First-principles data

DFT (PBE) predicts that cubic MoNiSi in F$\bar{4}$3m has a formation enthalpy of 0.03 eV atom⁻¹.

DFT (PBEsol) gives the point defect Ti$_\text{Mn}$ in tetragonal MnFe$_2$Co in P4mm (25% Ti doping) an a of 2.803 angstrom, a unit-cell parameter c of 5.647 angstrom, an average distance from the impurity site to the 8 nearest atoms of 2.470 angstrom and a ΔV/V (per-atom volumes) of 1.931 %.